DFT results

We ran r²SCAN on CuZr [P-6m2, no. 187] and found that its ΔHf is 0.21 eV atom⁻¹.
When Mg3SSe2 [P-6m2, no. 187] is calculated with LDA (remark: doubtful: it includes the strain energy of another functional's geometry), the ΔHf is -1.29 eV atom⁻¹.
We ran RPBE on CuPtWTi [P4mm, no. 99] and found that its ΔHf is -0.16 eV atom⁻¹.
We ran PBE on Y2PdInPb4 [P4/mmm] and found that its ΔHf is -0.37 eV atom⁻¹.
When TaSbSe5 [Pm, no. 6] is calculated with PBEsol (remark: doubtful: it includes the strain energy of another functional's geometry), the ΔHf is -0.18 eV atom⁻¹.
When Ni6CdAlC2 [P4/mmm] is calculated with revTPSS (remark: doubtful: it includes the strain energy of another functional's geometry), the ΔHf is -0.13 eV atom⁻¹.
We ran r²SCAN on MoHfCP [P3m1, no. 156] (remark: doubtful: it includes the strain energy of another functional's geometry) and found that its ΔHf is -0.53 eV atom⁻¹.
We ran PBEsol on InCu3O2 [Pmma] and found that its ΔHf is -0.40 eV atom⁻¹.
When PbZnLa6C2 [P4/mmm, no. 123] is calculated with PBE+D3, the ΔHf is -0.22 eV atom⁻¹.
We ran PBE on HfSSe [P-6m2, no. 187] (remark: doubtful: it includes the strain energy of another functional's geometry) and found that its ΔHf is -1.29 eV atom⁻¹.
When Co6TiLiC2 [P4/mmm, no. 123] is calculated with MACE-MPA-0 (machine-learned potential), the ΔHf is -0.13 eV atom⁻¹.
When Ni4Co3Mn3 [P4mm, no. 99] is calculated with MACE-MPA-0 (machine-learned potential), the ΔHf is 0.02 eV atom⁻¹.
When Sn2ZnMgO6 [Cm, no. 8] is calculated with PBE, the ΔHf is -1.73 eV atom⁻¹.
We ran LDA on MgCd2GeO4 [Amm2] (remark: doubtful: it includes the strain energy of another functional's geometry) and found that its ΔHf is -1.57 eV atom⁻¹.
We ran PET-OMat-S (machine-learned potential) on In5Cu2 [I4/mmm, no. 139] and found that its ΔHf is 0.07 eV atom⁻¹.
When Ga2S2Te [I41md, no. 109] is calculated with SevenNet-0 (machine-learned potential), the ΔHf is -0.59 eV atom⁻¹.